{"compound": "TiSi2", "space_group": "Cmcm", "system": "Ar trapped at a vacancy of Si, the lowest of the inequivalent Si sites, Ar next to 4 Ti and 8 Si, including the vacancy's formation, Ar taken from Ar gas, removed Si referred to the pure element", "method": "PBEsol on rescaled r2SCAN geometries", "remark": "not checked against measurements", "solution energy (without zero-point energy) [eV]": 6.85, "solution energy (with zero-point energy from r2SCAN) [eV]": 6.89}
{"compound": "Si (silicon)", "system": "complex of substitutional Bi and interstitial N, spin state with total moment 1 μB for defect charge +1 and 0 μB for defect charge 0", "method": "DD-r2SCAN", "remark": "such values missed their lab check", "emission width at 0 K (electron capture at charge +1) [eV]": 0.15}
{"compound": "Si–Si scission by HF(aq) in SiH3-SiH3 (Si cluster model)", "system": "1 explicit waters beyond the reactants, c(etchant) = 1 mol/L, direct, no adduct", "method": "ωB97M-V/SMD//B3LYP-D4", "remark": "this method missed its lab check", "Gibbs energy of the reactant complex relative to the separated reactants (25 °C) [kJ/mol]": 26.8, "Gibbs energy of the product complex relative to the separated reactants (25 °C) [kJ/mol]": -70.8}
{"compound": "bixbyite In2O3", "space_group": "Ia-3", "system": "Hg on In's site, on the In site with 6 O neighbours at a mean 2.19 Å, net spin 0 μB at charge +1 and 1 μB at charge 0", "method": "hybrid DFT (HSE06)", "remark": "the host also self-traps holes; such energies were too low in their lab check", "vertical emission energy if radiative (hole capture at charge 0) [eV]": 0.06, "vertical photoionization energy (hole release from charge +1) [eV]": 1.91}
{"compound": "monoclinic HfO2", "space_group": "P21/c", "system": "Si on Hf's site next to Zr on Hf's site, charge +1, spin 1/2, about C1 symmetry, nucleus: Hf with 7 O at 2.05 to 2.23 Å, 2.18 Å from the atom with the most spin", "method": "DD-PBE0 on HSE06 geometries", "remark": "the isotropic part lacks core polarization", "isotropic ¹⁷⁷Hf hyperfine coupling a [MHz]": -8.51, "axial ¹⁷⁷Hf hyperfine coupling b (A∥ = a + 2b) [MHz]": 0.27}
{"compound": "GaAs (gallium(III) arsenide)", "space_group": "#216", "system": "tin on the gallium site at the undissociated screw dislocation, Burgers vector 1/2⟨110⟩, line along ⟨110⟩, core structure: glide set, reconstructed with a double period, one defect per 16.0 Å of line", "method": "DFT (r2SCAN)", "distance from Sn to its nearest atom (in the bulk, charge +1) [Å]": 2.60, "Löwdin charge of Sn (in the bulk, charge +1) [e]": 0.50}
{"compound": "the reaction cyclo[CH(SiH2)CHCHCHCH]* → (Cp)* + SiH2* on Co/Si-terminated CoSi2(110)", "method": "RPBE//rev-vdW-DF2", "activation barrier from the adsorbed reactant [eV]": 0.73}
{"compound": "reaction Ru(Me-amd)2(CO)2* → Ru(CH3NC(CH3)NCH2)(Me-amd)(CO)2* + H* on Ru(0001) precovered with 5.0 CH3 per nm²", "system": "1.59 nm² cell, Me-amd: N,N'-dimethylacetamidinate", "method": "harmonic transition-state theory on r2SCAN+rVV10//rev-vdW-DF2", "remark": "the same calculation in rev-vdW-DF2 missed its lab check on clean surfaces' barriers; may be too fast, as any rise to the separated fragments isn't counted", "log10 of the forward rate constant in s⁻¹ (200 °C)": 8.5, "log10 of the forward rate constant in s⁻¹ (300 °C)": 9.4, "log10 of the forward rate constant in s⁻¹ (400 °C)": 10.1}
{"compound": "dissociative electron attachment to gas-phase CuCl(THF) yielding CuCl⁻ and tetrahydrofuran", "system": "thf: tetrahydrofuran", "method": "CCSD(T)//ωB97X-D3(BJ)", "remark": "not checked against measurements", "thermochemical threshold energy at 0 K [eV]": 0.35}
{"compound": "α-AlF3(01-12) plus one AlF3 unit", "system": "reaction Al(OiPr)2* + F* → AlF(OiPr)2(g) at the added Al atom (originally bonded to 5 F), simulation cell with a 1.92 nm² cross-section parallel to the surface", "method": "RPBE//r2SCAN+rVV10", "remark": "not checked against measurements", "desorption energy of the etch product [eV]": 1.80}
{"compound": "Al (aluminum)", "space_group": "#225", "system": "molybdenum atoms randomly occupying aluminum lattice sites, N_defects/N_sites = 12.0/100", "method": "DFT (PBEsol)", "density [g/cm³]": 3.73, "volume change from the perfect crystal with as many sites (uncertain by 0.5 points or more) [%]": -3.2}
{"compound": "amorphous Ga-Zn oxide (Ga:Zn = 5:1)", "system": "O atom (bonded to 2 Ga; 2.50 Å from the defect) at an O vacancy holding one H (charge -1; as H on metal; the missing O was bonded to 3 Ga; nearest metals Ga at 1.8 Å, Ga at 1.8 Å, Ga at 1.9 Å, Zn at 3.6 Å and Ga at 3.6 Å)", "method": "LAK on r2SCAN geometries", "remark": "such values missed their lab check; a learned potential made the glass; metals trap two of the electrons", "quadrupole coupling C_Q of ¹⁷O [MHz]": -4.86}
{"compound": "wet-chemical Ge-Si bond oxidation in SiGe (GeH2(OH)-SiH3 cluster) by aqueous H2O2 containing HF", "system": "microsolvated by 3 additional waters, 1 M etchant with its components preassociated, oxidation via a stepwise route", "method": "ωB97M-V/C-PCM//B3LYP-D4", "remark": "this method missed its lab check", "Gibbs energy of the reactant complex relative to the separated reactants (25 °C) [kJ/mol]": 15.7, "Gibbs energy of the intermediate relative to the separated reactants (with the bond whole, 25 °C) [kJ/mol]": 20.0, "Gibbs energy of the second transition state relative to the separated reactants (Ge-O forms, Si-O forms, Ge-Si breaks, O-O breaks and 2 H transfers, 25 °C) [kJ/mol]": 75.7, "Gibbs energy of the product complex relative to the separated reactants (25 °C) [kJ/mol]": -439.6}
{"compound": "the reaction Ir(cod)(Cp)* → Ir(cyclo[CCH2CH2CHCHCH2CH2CH])(Cp)* + H* on Ir(211) precovered with 7.7 NH per nm²", "system": "1.82 nm² cell, cod: 1,5-cyclooctadiene", "method": "harmonic transition-state theory on rev-vdW-DF2", "remark": "this method missed its lab check on clean surfaces' barriers; any barrier to entering the layer is left out; may be too fast, as any rise to the separated fragments isn't counted", "log10 of the reaction probability per collision from the gas (300 °C, if the layer doesn't block it)": -4.5}
{"compound": "near-interface Si dangling bond (back bonds: 2 N, 1 O) in Si4O5N2 on Si(001)", "system": "1.9 Å into the amorphous Si4O5N2 from interface 1, total charge 0, reaction: Si-H + H2S → Si-SH + H2", "method": "RPBE", "remark": "one path at one site in one model; an end point may not be fully relaxed; not checked against measurements", "forward barrier [eV]": 2.16}
{"compound": "gaseous Bi(NH2)2", "system": "name: diamidobismuth", "method": "G0W0@ωB97X-D3(BJ)//ωB97X-D3(BJ)", "remark": "not checked against measurements", "binding energy of occupied level 1 (counted from the highest, with levels of like energy grouped) [eV]": 7.0, "binding energy of occupied level 2 (counted from the highest, with levels of like energy grouped) [eV]": 8.9, "binding energy of occupied level 3 (counted from the highest, with levels of like energy grouped) [eV]": 9.3, "binding energy of occupied level 4 (counted from the highest, with levels of like energy grouped) [eV]": 10.0, "binding energy of occupied level 5 (counted from the highest, with levels of like energy grouped) [eV]": 10.5, "binding energy of occupied level 6 (counted from the highest, with levels of like energy grouped) [eV]": 11.3}
{"compound": "germanium (100)-(2×1) surface passivated with one OH and one H per dimer, OH groups in a line on one side of the dimer row", "system": "reaction O-H* + Si2Cl6 → O-Si(SiCl3)Cl2* + HCl (first ligand exchange; SiCl3 = trichlorosilyl), cell cross-section 1.28 nm² parallel to the surface", "method": "transition-state theory on HSE06-D3(BJ)//r2SCAN+rVV10", "remark": "r2SCAN+rVV10 missed its lab check on barriers; a barrierless path may exist; a lower path may exist", "log10 of the rate of crossing the barrier in s⁻¹ (from the gas at 1 Torr, per free site, 200 °C)": 4.4, "log10 of the rate of crossing the barrier in s⁻¹ (from the gas at 1 Torr, per free site, 300 °C)": 3.5, "log10 of the rate of crossing the barrier in s⁻¹ (from the gas at 1 Torr, per free site, 400 °C)": 3.0, "log10 of the rate constant of crossing the barrier in s⁻¹ (from the adsorbed state, 100 °C)": 7.7, "log10 of the rate constant of crossing the barrier in s⁻¹ (from the adsorbed state, 200 °C)": 8.7, "log10 of the rate constant of crossing the barrier in s⁻¹ (from the adsorbed state, 300 °C)": 9.3}
{"compound": "IrSi (iridium monosilicide)", "space_group": "#62", "system": "substitutional Ta on the Si site, chemical potentials bounded by the elemental phases or spontaneous vacancy formation, competing compounds not considered", "method": "optB86b-vdW on r2SCAN geometries", "remark": "not checked against measurements", "solution energy (Ir-rich, Ta from bulk Ta) [eV]": -0.18, "solution energy (Si-rich, Ta from bulk Ta) [eV]": 1.12}
{"compound": "substitutional W at the Ti site 3.1 Å below the Si/Ti-terminated TiSi(210) surface", "system": "axis convention b < c < a", "method": "rev-vdW-DF2", "height of W above the clean surface's top atoms [Å]": -3.13, "displacement of W from the lattice site [Å]": 0.04, "distance from W to the nearest Si [Å]": 2.57, "distance from W to the nearest Ti [Å]": 2.88, "Bader charge of W [e]": 0.07, "largest displacement of a host atom [Å]": 0.11}
{"compound": "intact Si-O bond near the HfSiO4/Si interface on the (001) face", "system": "0.1 Å into the Si from interface 1, the upper (001) face of Si against HfSiO4, total charge 0, reaction: Si-O + HF → Si-F + H-O", "method": "RPBE", "remark": "one path at one site in one model; the end is hardly a minimum; not checked against measurements", "energy of the final state relative to the neutral site alone and HF in the gas [eV]": 1.87}
{"compound": "tetragonal STO", "space_group": "#140", "system": "complex of substitutional Al on the Ti site and substitutional F on the O site, charge 0, on the O site with 2 Ti at 1.96 Å and 4 Sr at 2.76 Å, atom: O with 1 Al at 1.91 Å, 1 Ti at 1.92 Å and 4 Sr at 2.72 to 2.82 Å, 1.9 Å from the defect", "method": "HSE06 ΔSCF on r2SCAN geometries", "remark": "such values missed their lab check", "core-level O 1s binding-energy shift (relative to the same site in the perfect crystal) [eV]": 0.02, "core-level O 1s binding-energy shift (relative to the mean over O's sites in the perfect crystal) [eV]": 0.02}
{"compound": "ordered Sc0.125Al0.875N", "space_group": "#8", "system": "substitutional Pt on the Al site, chemically ordered alloy, 2a site, 4 N neighbors, mean bond length 1.91 Å", "method": "DD-RSH-CAM", "remark": "a charge may not be stable; the carriers may be the host's own", "highest stable charge [e]": 3}
{"compound": "cubic Y2O3", "space_group": "Ia-3", "system": "Hf on Y's site next to N on O's site, charge +1, spin 1/2, on the Y site with 6 O at a mean 2.28 Å, about C1 symmetry, nucleus: Y with 5 O at 2.21 to 2.31 Å and 1 N at 2.50 Å, 2.5 Å from the atom with the most spin", "method": "hybrid DFT (HSE06)", "remark": "the isotropic part lacks core polarization", "isotropic ⁸⁹Y hyperfine coupling a [MHz]": -17.0, "axial ⁸⁹Y hyperfine coupling b (A∥ = a + 2b) [MHz]": -5.69}
{"compound": "amorphous phase of In-Ga-Zn-O with 2:1:2 cation stoichiometry", "system": "O atom (bonded to 1 In and 3 Zn; 3.65 Å from the defect) at interstitial H (charge +1; as a hydroxyl; nearest metals Zn at 2.5 Å, Ga at 2.5 Å, Zn at 2.5 Å, In at 2.7 Å and In at 2.7 Å)", "method": "LAK on r2SCAN geometries", "remark": "such values missed their lab check; a learned potential made the glass; includes a lasting rearrangement of the glass", "quadrupole coupling C_Q of ¹⁷O [MHz]": -1.88}
{"compound": "β-Si3N4(0001) with 6.0 OH/nm² and 6.0 NH/nm²", "system": "band of the antisymmetric N-C stretch of CH3 bonded to N (3 modes per cell) at the reacting site after the step O-H* + Hf(NMe2)4 → O-Hf(NMe2)3* + HNMe2, cell covering 1.5 square nanometres", "method": "r2SCAN+rVV10", "remark": "such values missed their lab check in r2SCAN+rVV10; the product may have lower forms", "harmonic wavenumber of the band's lowest mode [cm-1]": 1173, "harmonic wavenumber of the band's highest mode [cm-1]": 1180, "harmonic wavenumber (as seen by a field normal to the surface) [cm-1]": 1173, "harmonic wavenumber (as seen by a field parallel to the surface) [cm-1]": 1179}
{"compound": "HfN (hafnium mononitride)", "space_group": "#225", "system": "Ar_{i} diffusion, host N pushed off its site and replaced by Ar in the relaxed initial state", "method": "r2SCAN+rVV10 on rescaled r2SCAN geometries", "remark": "not checked against measurements; the small cell strains the interstitial, raising its energy; the small cell strains the saddle, raising its energy", "migration barrier for diffusion in three dimensions (without zero-point energy) [eV]": 2.16, "migration barrier for diffusion in three dimensions (with zero-point energy from r2SCAN) [eV]": 2.14}
{"compound": "gaseous NiF(iPr-amd)", "system": "name: (N,N'-diisopropylacetamidinato)fluoronickel", "method": "ωB97M-V//ωB97X-D3(BJ)", "change in the anion's energy on relaxing from the neutral's geometry [eV]": -0.22}
{"compound": "the reaction 5 Ti(CH3)Cl3(g) + 54 SiH2I2(g) → Ti5Si3(s) + 36 SiHI3(g) + 15 SiH3Cl(g) + 11 H2(g) + 5 CH4(g)", "method": "ωB97M-V with measured sublimation enthalpies and rev-vdW-DF2's formation energy of the solid", "remark": "this method missed its lab check", "reaction enthalpy at 298 K [eV]": -7.16}
{"compound": "RuAl(110)/FE-Hf0.5Zr0.5O2(001) (Pca2_1)/RuAl(110) junction at zero bias (short circuit)", "system": "8 cation planes thick, ordered alloy, CsCl-type RuAl strained to fit the film, abrupt single-domain model, polarization counted from cubic fluorite, with 1/2 O removed and 1/2 F added for each outermost cation at its top interface", "method": "RPBE on r2SCAN+rVV10 geometries", "remark": "not checked against measurements", "difference between the polarities in the two interfaces' mean electron barrier (polarized up minus down) [eV]": 0.34, "energy difference between the polarities (polarized up minus down) [J/m²]": -0.23}
{"compound": "4-atom palladium cluster on oxygen-covered W(110) (1/2 monolayer, three-fold hollows, 2×1)", "system": "lowest-energy 2D structure, lying flat", "method": "r2SCAN+rVV10", "shortest Pd-Pd distance within the cluster [Å]": 2.45, "shortest distance to a surface O atom [Å]": 2.15, "net Bader charge on the cluster [e]": -0.69, "net Hirshfeld spin moment on the cluster [μB]": 0.0, "adhesion energy against the free cluster frozen in this shape (positive if bound) [eV]": 10.59}
{"compound": "Mo (molybdenum)", "space_group": "#229", "system": "substitutional Cl-Cl pair on Mo sites, 108-site cell, d = 4.46 Å (sites 4.46 Å apart), no host neighbours in common", "method": "RPBE on rescaled r2SCAN geometries", "remark": "the same calculation in r2SCAN missed its lab check on indium's pairs in Cu and Ag; may not be converged with the k-mesh", "binding energy (positive if they attract) [eV]": 0.008}
{"compound": "orthorhombic (Pca2_1) Hf0.5Zr0.5O2(001) ferroelectric capacitor with O-terminated IrO2(100) electrodes at zero bias", "system": "8 cation planes thick, ordered alloy, rutile IrO2 strained to fit the film, abrupt single-domain model, polarization counted from cubic fluorite, with 1/2 O removed and 1/2 F added for each outermost cation at its top interface, polarized toward the top interface", "method": "LDA on r2SCAN+rVV10 geometries", "remark": "not checked against measurements; an electrode reconstructed; the film became distorted at an interface; the reference film became distorted at an interface", "shift of the top interface's electron barrier from the stoichiometric interface's [eV]": 0.12}